At the hybrid DFT (HSE06) level, Al on Si's site next to C on O's site in alpha-quartz SiO2 (P3221) (in its lowest form at each charge) (remark: depends on the cell's size; not checked against measurements) shows a change in formation energy at a hydrostatic volume change of -1.5% (charge +1, Fermi level at the valence band top) of -6 meV, a change in formation energy at a hydrostatic volume change of +1.5% (charge +1, Fermi level at the valence band top) of 19 meV, a change in formation energy at -2% biaxial strain in the (001) plane (charge +1, Fermi level at the valence band top) of 108 meV, a change in formation energy at +2% biaxial strain in the (001) plane (charge +1, Fermi level at the valence band top) of -60 meV, a change in formation energy at -1% strain under uniaxial stress along [100] in the most favourable orientation (charge +1, Fermi level at the valence band top) of -68 meV and a change in formation energy at +1% strain under uniaxial stress along [100] in the most favourable orientation (charge +1, Fermi level at the valence band top) of -96 meV.
According to hybrid DFT (HSE06), Fe on the Ga site next to a vacancy on the Ga sublattice in wurtzite GaN (energetically preferred configuration in each charge state) (remark: the spin is unsure; not checked against measurements) has a change in formation energy at a hydrostatic volume change of -1.5% (charge +1, Fermi level at the valence band top) of 120 meV, a change in formation energy at a hydrostatic volume change of +1.5% (charge +1, Fermi level at the valence band top) of -133 meV, a change in formation energy at -2% biaxial strain in the (001) plane (charge +1, Fermi level at the valence band top) of 247 meV, a change in formation energy at +2% biaxial strain in the (001) plane (charge +1, Fermi level at the valence band top) of -246 meV, a change in formation energy at -1% strain under uniaxial stress along [100] in the most favourable orientation (charge +1, Fermi level at the valence band top) of 77 meV and a change in formation energy at +1% strain under uniaxial stress along [100] in the most favourable orientation (charge +1, Fermi level at the valence band top) of -31 meV.
At the hybrid DFT (HSE06) level, Mg on the Hf site next to Ta on the Hf site in m-HfO2 (energetically preferred configuration in each charge state) (remark: the supercell may bias an open shell's anisotropy; not checked against measurements) shows a change in formation energy at a hydrostatic volume change of -1.5% (charge -2, Fermi level at the valence band top) of 14 meV, a change in formation energy at a hydrostatic volume change of +1.5% (charge -2, Fermi level at the valence band top) of 17 meV, a change in formation energy at -2% biaxial strain in the (001) plane (charge -2, Fermi level at the valence band top) of 50 meV, a change in formation energy at +2% biaxial strain in the (001) plane (charge -2, Fermi level at the valence band top) of -46 meV, a change in formation energy at -1% strain under uniaxial stress along [100] (charge -2, Fermi level at the valence band top) of 78 meV and a change in formation energy at +1% strain under uniaxial stress along [100] (charge -2, Fermi level at the valence band top) of -77 meV.
According to hybrid DFT (HSE06), Ca on the Ga site next to Ti on the Ga site in monoclinic Ga2O3 (energetically preferred configuration in each charge state) (remark: the supercell may bias an open shell's anisotropy; not checked against measurements) has a change in formation energy at a hydrostatic volume change of -1.5% (charge +1, Fermi level at the valence band top) of 234 meV, a change in formation energy at a hydrostatic volume change of +1.5% (charge +1, Fermi level at the valence band top) of -239 meV, a change in formation energy at +2% biaxial strain in the (001) plane (charge +1, Fermi level at the valence band top) of -402 meV, a change in formation energy at -1% strain under uniaxial stress along [100] (charge +1, Fermi level at the valence band top) of 53 meV and a change in formation energy at +1% strain under uniaxial stress along [100] (charge +1, Fermi level at the valence band top) of -50 meV.
At the hybrid DFT (HSE06) level, Mg on the Si site next to a H interstitial in 4H-SiC (energetically preferred configuration in each charge state) (remark: not checked against measurements) shows a change in formation energy at a hydrostatic volume change of -1.5% (charge +1, Fermi level at the valence band top) of 199 meV, a change in formation energy at a hydrostatic volume change of +1.5% (charge +1, Fermi level at the valence band top) of -197 meV, a change in formation energy at -2% biaxial strain in the (001) plane (charge +1, Fermi level at the valence band top) of 581 meV, a change in formation energy at +2% biaxial strain in the (001) plane (charge +1, Fermi level at the valence band top) of -445 meV, a change in formation energy at -1% strain under uniaxial stress along [100] in the most favourable orientation (charge +1, Fermi level at the valence band top) of 158 meV and a change in formation energy at +1% strain under uniaxial stress along [100] in the most favourable orientation (charge +1, Fermi level at the valence band top) of -74 meV.
According to hybrid DFT (HSE06), B on the Si site next to Y on the Hf site in HfSiO4 (I4_1/amd) (energetically preferred configuration in each charge state) (remark: not checked against measurements) has a change in formation energy at a hydrostatic volume change of -1.5% (charge 0) of 116 meV, a change in formation energy at a hydrostatic volume change of +1.5% (charge 0) of -130 meV, a change in formation energy at -2% biaxial strain in the (001) plane (charge 0) of 114 meV, a change in formation energy at +2% biaxial strain in the (001) plane (charge 0) of -226 meV, a change in formation energy at -1% strain under uniaxial stress along [100] in the most favourable orientation (charge 0) of 6 meV and a change in formation energy at +1% strain under uniaxial stress along [100] in the most favourable orientation (charge 0) of -88 meV.
At the hybrid DFT (HSE06) level, Al on Zn's site next to interstitial H in zinc-blende ZnS (F-43m) (in its lowest form at each charge) (remark: not checked against measurements) shows a change in formation energy at a hydrostatic volume change of -1.5% (charge 0) of 5 meV, a change in formation energy at a hydrostatic volume change of +1.5% (charge 0) of -5 meV, a change in formation energy at -2% biaxial strain in the (001) plane in the most favourable orientation (charge 0) of 13 meV, a change in formation energy at +2% biaxial strain in the (001) plane in the most favourable orientation (charge 0) of 3 meV, a change in formation energy at -1% strain under uniaxial stress along [110] in the most favourable orientation (charge 0) of -11 meV and a change in formation energy at +1% strain under uniaxial stress along [110] in the most favourable orientation (charge 0) of -13 meV.
According to hybrid DFT (HSE06), C on N's site next to S on N's site in BN (F-43m) (in its lowest form at each charge) (remark: not checked against measurements) has a change in formation energy at a hydrostatic volume change of -1.5% (charge +1, Fermi level at the valence band top) of 415 meV, a change in formation energy at a hydrostatic volume change of +1.5% (charge +1, Fermi level at the valence band top) of -406 meV, a change in formation energy at -2% biaxial strain in the (001) plane in the most favourable orientation (charge +1, Fermi level at the valence band top) of 836 meV, a change in formation energy at +2% biaxial strain in the (001) plane in the most favourable orientation (charge +1, Fermi level at the valence band top) of -724 meV, a change in formation energy at -1% strain under uniaxial stress along [110] in the most favourable orientation (charge +1, Fermi level at the valence band top) of 187 meV and a change in formation energy at +1% strain under uniaxial stress along [110] in the most favourable orientation (charge +1, Fermi level at the valence band top) of -181 meV.
According to hybrid DFT (HSE06), Ga on the Al site next to a H interstitial in α-Al2O3 (R-3c) (energetically preferred configuration in each charge state) (remark: not checked against measurements) has a change in formation energy at a hydrostatic volume change of -1.5% (charge +1, Fermi level at the valence band top) of 145 meV, a change in formation energy at a hydrostatic volume change of +1.5% (charge +1, Fermi level at the valence band top) of -142 meV, a change in formation energy at -2% biaxial strain in the (001) plane (charge +1, Fermi level at the valence band top) of 331 meV, a change in formation energy at +2% biaxial strain in the (001) plane (charge +1, Fermi level at the valence band top) of -117 meV, a change in formation energy at -1% strain under uniaxial stress along [100] in the most favourable orientation (charge +1, Fermi level at the valence band top) of 36 meV and a change in formation energy at +1% strain under uniaxial stress along [100] in the most favourable orientation (charge +1, Fermi level at the valence band top) of -55 meV.
According to hybrid DFT (HSE06), C on the O site next to C on the O site in ordered Hf0.5Zr0.5O2 (Pc) (ordered alloy, ground-state structure in each charge state) (remark: not checked against measurements) has a change in formation energy at a hydrostatic volume change of -1.5% (charge -2, Fermi level at the valence band top) of 145 meV, a change in formation energy at a hydrostatic volume change of +1.5% (charge -2, Fermi level at the valence band top) of -131 meV, a change in formation energy at -2% biaxial strain in the (001) plane (charge -2, Fermi level at the valence band top) of 22 meV, a change in formation energy at +2% biaxial strain in the (001) plane (charge -2, Fermi level at the valence band top) of -34 meV, a change in formation energy at -1% strain under uniaxial stress along [100] (charge -2, Fermi level at the valence band top) of 42 meV and a change in formation energy at +1% strain under uniaxial stress along [100] (charge -2, Fermi level at the valence band top) of -41 meV.
At the hybrid DFT (HSE06) level, Mn on B's site in cubic BAs (F-43m) (in its lowest form at each charge) (remark: not checked against measurements) shows a change in formation energy at a hydrostatic volume change of -1.5% (charge +1, Fermi level at the valence band top) of 228 meV, a change in formation energy at a hydrostatic volume change of +1.5% (charge +1, Fermi level at the valence band top) of -224 meV, a change in formation energy at -2% biaxial strain in the (001) plane in the most favourable orientation (charge +1, Fermi level at the valence band top) of 334 meV and a change in formation energy at +1% strain under uniaxial stress along [110] in the most favourable orientation (charge +1, Fermi level at the valence band top) of -141 meV.
At the hybrid DFT (HSE06) level, a Bi substitutional next to a Ga substitutional in diamond cubic Si (energetically preferred configuration in each charge state) shows a change in formation energy at a hydrostatic volume change of -1.5% (charge 0) of 166 meV, a change in formation energy at a hydrostatic volume change of +1.5% (charge 0) of -163 meV, a change in formation energy at -2% biaxial strain in the (001) plane in the most favourable orientation (charge 0) of 274 meV, a change in formation energy at +2% biaxial strain in the (001) plane in the most favourable orientation (charge 0) of -278 meV, a change in formation energy at -1% strain under uniaxial stress along [110] in the most favourable orientation (charge 0) of 62 meV and a change in formation energy at +1% strain under uniaxial stress along [110] in the most favourable orientation (charge 0) of -66 meV.
According to hybrid DFT (HSE06), N on the O site next to Si on the In site in bixbyite In2O3 (Ia-3) (energetically preferred configuration in each charge state) (remark: not checked against measurements) has a change in formation energy at a hydrostatic volume change of -1.5% (charge +4, Fermi level at the valence band top) of 160 meV, a change in formation energy at a hydrostatic volume change of +1.5% (charge +4, Fermi level at the valence band top) of -170 meV, a change in formation energy at -2% biaxial strain in the (001) plane in the most favourable orientation (charge +4, Fermi level at the valence band top) of 43 meV, a change in formation energy at +2% biaxial strain in the (001) plane in the most favourable orientation (charge +4, Fermi level at the valence band top) of -364 meV, a change in formation energy at -1% strain under uniaxial stress along [110] in the most favourable orientation (charge +4, Fermi level at the valence band top) of 3 meV and a change in formation energy at +1% strain under uniaxial stress along [110] in the most favourable orientation (charge +4, Fermi level at the valence band top) of -81 meV.
According to hybrid DFT (HSE06), Fe on the Sn site in cassiterite (SnO2) (energetically preferred configuration in each charge state) (remark: the supercell may bias an open shell's anisotropy; not checked against measurements) has a change in formation energy at a hydrostatic volume change of -1.5% (charge -1, Fermi level at the valence band top) of -41 meV, a change in formation energy at a hydrostatic volume change of +1.5% (charge -1, Fermi level at the valence band top) of 35 meV, a change in formation energy at -2% biaxial strain in the (001) plane (charge -1, Fermi level at the valence band top) of -33 meV, a change in formation energy at +2% biaxial strain in the (001) plane (charge -1, Fermi level at the valence band top) of 8 meV, a change in formation energy at -1% strain under uniaxial stress along [100] (charge -1, Fermi level at the valence band top) of 0 meV and a change in formation energy at +1% strain under uniaxial stress along [100] (charge -1, Fermi level at the valence band top) of 4 meV.
At the DFT (PBEsol) level, a Be substitutional in Nb (Im-3m) (remark: this method makes the host too soft in shear; a doubtful electronic state; this method missed its lab check) shows a change in formation energy at a hydrostatic volume change of -1.5% of -125 meV, a change in formation energy at a hydrostatic volume change of +1.5% of 116 meV, a change in formation energy at -2% biaxial strain in the (110) plane of -116 meV, a change in formation energy at +2% biaxial strain in the (110) plane of 62 meV, a change in formation energy at -1% strain under uniaxial stress along [100] of -31 meV and a change in formation energy at +1% strain under uniaxial stress along [100] of 18 meV.
According to hybrid DFT (HSE06), Zr on the Y site next to Zr on the Y site in cubic Y2O3 (Ia-3) (energetically preferred configuration in each charge state) (remark: the supercell may bias an open shell's anisotropy; not checked against measurements) has a change in formation energy at a hydrostatic volume change of -1.5% (charge -1, Fermi level at the valence band top) of -80 meV, a change in formation energy at a hydrostatic volume change of +1.5% (charge -1, Fermi level at the valence band top) of 68 meV, a change in formation energy at -2% biaxial strain in the (001) plane in the most favourable orientation (charge -1, Fermi level at the valence band top) of -149 meV, a change in formation energy at +2% biaxial strain in the (001) plane in the most favourable orientation (charge -1, Fermi level at the valence band top) of 30 meV, a change in formation energy at -1% strain under uniaxial stress along [110] in the most favourable orientation (charge -1, Fermi level at the valence band top) of -58 meV and a change in formation energy at +1% strain under uniaxial stress along [110] in the most favourable orientation (charge -1, Fermi level at the valence band top) of -27 meV.
According to hybrid DFT (HSE06), F on the O site next to Y on the Zr site in ZrSiO4 (I4_1/amd) (energetically preferred configuration in each charge state) (remark: the supercell may bias an open shell's anisotropy; not checked against measurements) has a change in formation energy at a hydrostatic volume change of -1.5% (charge +1, Fermi level at the valence band top) of 196 meV, a change in formation energy at a hydrostatic volume change of +1.5% (charge +1, Fermi level at the valence band top) of -195 meV, a change in formation energy at +2% biaxial strain in the (001) plane (charge +1, Fermi level at the valence band top) of -290 meV, a change in formation energy at -1% strain under uniaxial stress along [100] in the most favourable orientation (charge +1, Fermi level at the valence band top) of 46 meV and a change in formation energy at +1% strain under uniaxial stress along [100] in the most favourable orientation (charge +1, Fermi level at the valence band top) of -95 meV.
According to hybrid DFT (HSE06), N on the O site next to N on the O site in rhombohedral LaAlO3 (energetically preferred configuration in each charge state) (remark: rough, as the host's stress is far from linear; the supercell may bias an open shell's anisotropy; not checked against measurements) has a change in formation energy at a hydrostatic volume change of -1.5% (charge +3, Fermi level at the valence band top) of 278 meV, a change in formation energy at a hydrostatic volume change of +1.5% (charge +3, Fermi level at the valence band top) of -283 meV, a change in formation energy at +2% biaxial strain in the (001) plane (charge +3, Fermi level at the valence band top) of -397 meV, a change in formation energy at -1% strain under uniaxial stress along [100] in the most favourable orientation (charge +3, Fermi level at the valence band top) of 291 meV and a change in formation energy at +1% strain under uniaxial stress along [100] in the most favourable orientation (charge +3, Fermi level at the valence band top) of 18 meV.
According to hybrid DFT (HSE06), Sc on the Zr site next to Si on the Zr site in monoclinic ZrO2 (P2_1/c) (energetically preferred configuration in each charge state) (remark: not checked against measurements) has a change in formation energy at a hydrostatic volume change of -1.5% (charge -1, Fermi level at the valence band top) of 30 meV, a change in formation energy at a hydrostatic volume change of +1.5% (charge -1, Fermi level at the valence band top) of -18 meV, a change in formation energy at -2% biaxial strain in the (001) plane (charge -1, Fermi level at the valence band top) of -280 meV, a change in formation energy at +2% biaxial strain in the (001) plane (charge -1, Fermi level at the valence band top) of 120 meV, a change in formation energy at -1% strain under uniaxial stress along [100] (charge -1, Fermi level at the valence band top) of 3 meV and a change in formation energy at +1% strain under uniaxial stress along [100] (charge -1, Fermi level at the valence band top) of -2 meV.
According to hybrid DFT (HSE06), O on the As site next to Sn on the Ga site in zinc-blende GaAs (F-43m) (energetically preferred configuration in each charge state) has a change in formation energy at a hydrostatic volume change of -1.5% (charge 0) of -81 meV, a change in formation energy at a hydrostatic volume change of +1.5% (charge 0) of 75 meV, a change in formation energy at -2% biaxial strain in the (001) plane in the most favourable orientation (charge 0) of -177 meV, a change in formation energy at +2% biaxial strain in the (001) plane in the most favourable orientation (charge 0) of 86 meV, a change in formation energy at -1% strain under uniaxial stress along [110] in the most favourable orientation (charge 0) of -84 meV and a change in formation energy at +1% strain under uniaxial stress along [110] in the most favourable orientation (charge 0) of -29 meV.
At the DFT (PBEsol) level, Be on the Ti site in rock-salt TiN (remark: not checked against measurements) shows a change in formation energy at a hydrostatic volume change of -1.5% of -95 meV, a change in formation energy at a hydrostatic volume change of +1.5% of 80 meV, a change in formation energy at -2% biaxial strain in the (001) plane of -271 meV, a change in formation energy at +2% biaxial strain in the (001) plane of 118 meV, a change in formation energy at -1% strain under uniaxial stress along [100] of -48 meV and a change in formation energy at +1% strain under uniaxial stress along [100] of 31 meV.